Calculated properties

Q: What does r²SCAN give for LaRh2P (space group Cmcm)?
A: The mean La Bader volume is 20.0 Å^3, the mean Rh Bader volume is 19.0 Å^3 and the mean P Bader volume is 15.2 Å^3.

Q: What does r2SCAN+U give for InMnLiCl6 (space group P42nm)?
A: The mean Li Bader volume is 3.7 Å^3, the mean Mn Bader volume is 11.5 Å^3, the mean In Bader volume is 13.7 Å^3 and the mean Cl Bader volume is 29.6 Å^3.

Q: What does r²SCAN give for inverse Heusler RuFe2Ge?
A: The mean Fe Bader volume is 10.7 Å^3, the mean Ru Bader volume is 15.8 Å^3 and the mean Ge Bader volume is 13.2 Å^3.

Task: estimate the r2SCAN+rVV10 result for RbLiBeI4 (space group P21/m).
Answer: mean Rb Bader volume 30.4 Å^3, mean Li Bader volume 4.5 Å^3, mean Be Bader volume 2.7 Å^3 and mean I Bader volume 52.9 Å^3

Q: What does r²SCAN give for Ag3MgSc (space group Cmcm)?
A: The mean Sc Bader volume is 11.7 Å^3, the mean Mg Bader volume is 6.3 Å^3 and the mean Ag Bader volume is 24.7 Å^3.

Q: What does r²SCAN give for Ga3NiBa4 (space group Pmm2)?
A: The mean Ba Bader volume is 33.4 Å^3, the mean Ni Bader volume is 28.9 Å^3 and the mean Ga Bader volume is 33.7 Å^3.

Task: estimate the r2SCAN+rVV10 result for Au2Lu5Te2 (space group Cmce).
Answer: mean Lu Bader volume 16.2 Å^3, mean Au Bader volume 32.8 Å^3 and mean Te Bader volume 39.5 Å^3

Task: estimate the r²SCAN result for CrMoV2 (space group R-3m).
Answer: mean V Bader volume 11.1 Å^3, mean Mo Bader volume 18.5 Å^3 and mean Cr Bader volume 13.5 Å^3

Task: estimate the r²SCAN result for CoTi2 (space group Cmcm).
Answer: mean Ti Bader volume 12.4 Å^3 and mean Co Bader volume 18.7 Å^3

Task: estimate the r²SCAN result for Ir2Ta5Ti (space group P-4m2).
Answer: mean Ti Bader volume 10.0 Å^3, mean Ta Bader volume 15.2 Å^3 and mean Ir Bader volume 23.8 Å^3

Task: estimate the r²SCAN result for Hf5ZrRu4 (space group P4/mmm).
Answer: mean Hf Bader volume 14.7 Å^3, mean Zr Bader volume 20.1 Å^3 and mean Ru Bader volume 21.3 Å^3

Q: What does r²SCAN give for GaInCaBa (space group F-43m)?
A: The mean Ba Bader volume is 28.6 Å^3, the mean Ca Bader volume is 17.0 Å^3, the mean In Bader volume is 42.6 Å^3 and the mean Ga Bader volume is 38.1 Å^3.

Task: estimate the r²SCAN result for Hf2V2C3 (space group C2/m).
Answer: mean Hf Bader volume 12.9 Å^3, mean V Bader volume 10.5 Å^3 and mean C Bader volume 12.6 Å^3

Task: estimate the r2SCAN+rVV10 result for VCs2At5 (space group Fmm2).
Answer: mean Cs Bader volume 41.4 Å^3, mean V Bader volume 14.1 Å^3 and mean At Bader volume 55.6 Å^3

Task: estimate the r²SCAN result for Pd7Zn3 (space group C2/m).
Answer: mean Pd Bader volume 16.0 Å^3 and mean Zn Bader volume 10.9 Å^3

Task: estimate the r2SCAN+rVV10 result for BiCa4SbS (space group I4mm).
Answer: mean Ca Bader volume 15.8 Å^3, mean Bi Bader volume 63.5 Å^3, mean Sb Bader volume 62.0 Å^3 and mean S Bader volume 28.6 Å^3

Q: What does r²SCAN give for SrCu3As2 (space group C2/m)?
A: The mean Sr Bader volume is 18.8 Å^3, the mean Cu Bader volume is 13.3 Å^3 and the mean As Bader volume is 24.3 Å^3.

Q: What does r²SCAN give for Mg2Rh5GaP2 (space group P4/mbm)?
A: The mean Mg Bader volume is 5.5 Å^3, the mean Rh Bader volume is 18.5 Å^3, the mean Ga Bader volume is 13.4 Å^3 and the mean P Bader volume is 13.3 Å^3.

Q: What does r2SCAN+rVV10 give for C4H8N10O6 (space group P-1)?
A: The mean C Bader volume is 7.5 Å^3, the mean H Bader volume is 2.7 Å^3, the mean O Bader volume is 14.8 Å^3 and the mean N Bader volume is 11.9 Å^3.

Task: estimate the r²SCAN result for AlFeZr4 (space group P4/mcc).
Answer: mean Zr Bader volume 19.5 Å^3, mean Fe Bader volume 20.4 Å^3 and mean Al Bader volume 22.6 Å^3

Q: What does r²SCAN give for Y2BaO4 (space group Cmcm)?
A: The mean Ba Bader volume is 22.4 Å^3, the mean Y Bader volume is 12.8 Å^3 and the mean O Bader volume is 15.7 Å^3.

Task: estimate the r2SCAN+U result for fenaksite (FeNaKSi4O10).
Answer: mean K Bader volume 20.1 Å^3, mean Na Bader volume 9.3 Å^3, mean Fe Bader volume 11.9 Å^3, mean Si Bader volume 2.8 Å^3 and mean O Bader volume 17.6 Å^3

Q: What does r2SCAN+rVV10 give for ZnMgCs2As2 (space group Ibam)?
A: The mean Cs Bader volume is 37.0 Å^3, the mean Mg Bader volume is 6.9 Å^3, the mean Zn Bader volume is 15.9 Å^3 and the mean As Bader volume is 38.1 Å^3.

Q: What does r²SCAN give for EuPtCd (space group Pnma)?
A: The mean Eu Bader volume is 19.8 Å^3, the mean Pt Bader volume is 28.4 Å^3 and the mean Cd Bader volume is 21.0 Å^3.

Task: estimate the r²SCAN result for K2(HF)4(HF2)F (space group P21/c).
Answer: mean K Bader volume 19.1 Å^3, mean H Bader volume 0.9 Å^3 and mean F Bader volume 17.3 Å^3

Task: estimate the r²SCAN result for Sn3La5Sr (space group P63/mcm).
Answer: mean Sr Bader volume 22.3 Å^3, mean La Bader volume 28.1 Å^3 and mean Sn Bader volume 44.5 Å^3

Task: estimate the r²SCAN result for Hf5Ir6Zn (space group Immm).
Answer: mean Hf Bader volume 12.0 Å^3, mean Ir Bader volume 21.5 Å^3 and mean Zn Bader volume 12.1 Å^3

Task: estimate the r²SCAN result for Zn2AgBa2 (space group Amm2).
Answer: mean Ba Bader volume 30.4 Å^3, mean Ag Bader volume 30.7 Å^3 and mean Zn Bader volume 31.9 Å^3

Q: What does r²SCAN give for Pt9Ni2Co (space group P4/mmm)?
A: The mean Co Bader volume is 9.6 Å^3, the mean Ni Bader volume is 9.9 Å^3 and the mean Pt Bader volume is 15.9 Å^3.

Task: estimate the r²SCAN result for ZnIrLa2 (space group P21/m).
Answer: mean La Bader volume 24.3 Å^3, mean Ir Bader volume 30.6 Å^3 and mean Zn Bader volume 23.1 Å^3

Task: estimate the r²SCAN result for BiSF (space group P63/mmc).
Answer: mean Bi Bader volume 20.3 Å^3, mean S Bader volume 31.0 Å^3 and mean F Bader volume 13.8 Å^3

Task: estimate the r²SCAN result for V4SrK2O12 (space group P4/nbm).
Answer: mean K Bader volume 19.7 Å^3, mean Sr Bader volume 16.8 Å^3, mean V Bader volume 7.8 Å^3 and mean O Bader volume 17.9 Å^3